Calculated properties

Q: What does r2SCAN+rVV10 give for RbCaTaS4 [P21/m]?
A: The nearest neighbours (Ta–S) is 2.25 Å, the nearest neighbours (Ca–S) is 2.88 Å and the nearest neighbours (Rb–S) is 3.25 Å.

Q: What does r2SCAN+rVV10 give for Ba4Pd [C2/c]?
A: The nearest neighbours (Ba–Pd) is 3.11 Å.

Task: estimate the r2SCAN result for F4 H1 Na2 [P2/m, monoclinic].
Answer: nearest neighbours (H–F) 1.13 Å, nearest neighbours (F–F) 1.95 Å and nearest neighbours (Na–F) 2.24 Å

Task: estimate the r2SCAN result for Au2 Li1 Mg1 Sr1 [I-4m2, tetragonal].
Answer: nearest neighbours (Li–Au) 2.74 Å, nearest neighbours (Mg–Au) 2.74 Å and nearest neighbours (Sr–Au) 3.31 Å

Q: What does r2SCAN+U give for langbeinite-type Rb2Mn2(SO4)3?
A: The nearest neighbours (S–O) is 1.47 Å, the nearest neighbours (Mn–O) is 2.15 Å and the nearest neighbours (Rb–O) is 2.96 Å.

Task: estimate the r2SCAN+U result for Ac2 Cu1 O4 [I4/mmm, tetragonal].
Answer: nearest neighbours (Cu–O) 1.93 Å and nearest neighbours (Ac–O) 2.49 Å

Task: estimate the r2SCAN result for Ag6 O20 Te4 W3 [C2/c, monoclinic].
Answer: nearest neighbours (W–O) 1.76 Å, nearest neighbours (Te–O) 1.85 Å and nearest neighbours (Ag–O) 2.20 Å

Q: What does r2SCAN give for MgHfCuAu [F-43m]?
A: The nearest neighbours (Hf–Cu) is 2.81 Å, the nearest neighbours (Mg–Au) is 2.81 Å and the nearest neighbours (Mg–Cu) is 2.81 Å.

Q: What does r2SCAN give for C1 In2 N1 Ti4 [P-3m1, trigonal]?
A: The nearest neighbours (Ti–N) is 2.10 Å, the nearest neighbours (Ti–C) is 2.12 Å and the nearest neighbours (Ti–In) is 2.99 Å.

Task: estimate the r2SCAN+U result for Bi1 Co3 Mg1 O8 [R-3m, rhombohedral].
Answer: nearest neighbours (Co–O) 1.90 Å, nearest neighbours (Mg–O) 2.05 Å and nearest neighbours (Bi–O) 2.17 Å

Q: What does r2SCAN give for B3 Fe1 V1 [Cmcm, orthorhombic]?
A: The nearest neighbours (B–B) is 1.72 Å, the nearest neighbours (Fe–B) is 2.07 Å and the nearest neighbours (V–B) is 2.27 Å.

Q: What does r2SCAN give for Mo1 Pt4 Rh1 [C2/m, monoclinic]?
A: The nearest neighbours (Pt–Pt) is 2.70 Å, the nearest neighbours (Mo–Rh) is 2.75 Å and the nearest neighbours (Rh–Pt) is 2.75 Å.

Task: estimate the r2SCAN+rVV10 result for C16H16O2S [P-1, triclinic].
Answer: nearest neighbours (H–O) 1.01 Å, nearest neighbours (C–H) 1.08 Å, nearest neighbours (C–O) 1.24 Å, nearest neighbours (C–C) 1.38 Å and nearest neighbours (C–S) 1.76 Å

Task: estimate the r2SCAN+rVV10 result for C5H11CuN3O3 [P-1, triclinic].
Answer: nearest neighbours (N–H) 1.01 Å, nearest neighbours (C–H) 1.09 Å, nearest neighbours (C–N) 1.31 Å, nearest neighbours (C–O) 1.35 Å and nearest neighbours (Cu–N) 1.91 Å

Task: estimate the r2SCAN result for Ca3Ni7Cu2 [R-3m].
Answer: nearest neighbours (Ni–Cu) 2.45 Å, nearest neighbours (Ni–Ni) 2.48 Å, nearest neighbours (Ca–Ni) 2.86 Å and nearest neighbours (Ca–Cu) 2.87 Å

Task: estimate the r2SCAN+rVV10 result for Cd1 Ge1 Hg1 Se4 [I-4, tetragonal].
Answer: nearest neighbours (Ge–Se) 2.37 Å, nearest neighbours (Cd–Se) 2.65 Å and nearest neighbours (Hg–Se) 2.69 Å

Task: estimate the r2SCAN+U result for Fe2 Mn1 O24 P6 Ti3 [P1, triclinic].
Answer: nearest neighbours (P–O) 1.48 Å, nearest neighbours (Ti–O) 1.86 Å, nearest neighbours (Mn–O) 2.03 Å and nearest neighbours (Fe–O) 2.09 Å

Q: What does r2SCAN give for Au1 In1 Sc1 Y1 [F-43m, cubic]?
A: The nearest neighbours (Sc–Au) is 3.10 Å, the nearest neighbours (Y–Au) is 3.10 Å and the nearest neighbours (Y–In) is 3.10 Å.

Task: estimate the r2SCAN result for RhPt [Pmmn].
Answer: nearest neighbours (Rh–Pt) 2.69 Å

Q: What does r2SCAN+rVV10 give for Br8 Ce1 Rb2 Sr1 [P2/m, monoclinic]?
A: The nearest neighbours (Ce–Br) is 2.76 Å, the nearest neighbours (Sr–Br) is 2.93 Å and the nearest neighbours (Rb–Br) is 3.29 Å.

Q: What does r2SCAN+rVV10 give for As1 Sb3 Te4 Y8 [R-3m, rhombohedral]?
A: The nearest neighbours (Y–As) is 2.91 Å, the nearest neighbours (Y–Sb) is 3.01 Å and the nearest neighbours (Y–Te) is 3.11 Å.

Task: estimate the r2SCAN+U result for F6 Li1 Ra1 V1 [C2, monoclinic].
Answer: nearest neighbours (V–F) 1.93 Å, nearest neighbours (Li–F) 2.02 Å and nearest neighbours (Ra–F) 2.67 Å

Task: estimate the r2SCAN result for Ca4 N5 Np1 [I4/m, tetragonal].
Answer: nearest neighbours (Np–N) 2.06 Å and nearest neighbours (Ca–N) 2.42 Å

Q: What does r2SCAN give for In1 Pd1 Ru1 Sc1 [F-43m, cubic]?
A: The nearest neighbours (Ru–In) is 2.79 Å, the nearest neighbours (Sc–Pd) is 2.79 Å and the nearest neighbours (Sc–Ru) is 2.79 Å.